DFT results

CuAlHfS4 [Imma] by DFT (r2SCAN) → Cu RMS displacement per axis at 298 K 0.107 angstrom, Al RMS displacement per axis at 298 K 0.094 angstrom, Hf RMS displacement per axis at 298 K 0.093 angstrom, S RMS displacement per axis at 298 K 0.083 angstrom
cubic IrMnSiTi [F-43m, cubic] by DFT (r2SCAN) → Ti RMS displacement per axis at 298 K 0.054 angstrom, Mn RMS displacement per axis at 298 K 0.054 angstrom, Ir RMS displacement per axis at 298 K 0.050 angstrom, Si RMS displacement per axis at 298 K 0.063 angstrom